Calculated properties

| Crystal | Case | Theory | Result |
|---|---|---|---|
| the third transition state in the aqueous cleavage of the Si-O bond of Si(OSiH3)F2-OSiH3 (a cluster model of SiO2) by HF | 4 further explicit waters, etchant at 1 mol/L, associative path; at this point: H transfer | ωB97M-V/SMD//B3LYP-D4 | Si-O Wiberg bond order (bond to the leaving group) 0.44; partial charge on the central Si from IAO population analysis 1.94 e; charge of the departing O atom in the intrinsic atomic orbital basis -0.88 e |
| first transition state in the aqueous cleavage of the Si-O bond of SiH(SiH3)2-OH (a cluster model of silicon) by HF | 3 further explicit waters, etchant at 1 mol/L, associative path; at this point: Si-F forms and 2 H transfers | ωB97M-V/SMD//B3LYP-D4 | Si-O Wiberg bond order (bond to the leaving group) 0.56; partial charge on the central Si from IAO population analysis 0.71 e; charge of the departing O atom in the intrinsic atomic orbital basis -0.91 e; Si-F WBO (bond being formed) 0.25 |
| second intermediate in the aqueous cleavage of the Si-O bond of SiF3-OGe(OH)3 (a cluster model of SiGe's oxide) by HF | 3 further explicit waters, etchant at 1 mol/L, associative path; at this point: adduct | ωB97M-V/SMD//B3LYP-D4 | Si-O Wiberg bond order (bond to the leaving group) 0.49; partial charge on the central Si from IAO population analysis 1.99 e; charge of the departing O atom in the intrinsic atomic orbital basis -0.90 e |
| sixth transition state in the aqueous cleavage of the Si-O bond of SiF3-OSi(OH)3 (a cluster model of SiO2) by HO2⁻ (keeping its O-O bond) | 3 further explicit waters, etchant at 1 mol/L, associative path; at this point: Si-O breaks | ωB97M-V/SMD//B3LYP-D4 | Si-O Wiberg bond order (bond to the leaving group) 0.17; partial charge on the central Si from IAO population analysis 1.97 e; charge of the departing O atom in the intrinsic atomic orbital basis -0.88 e |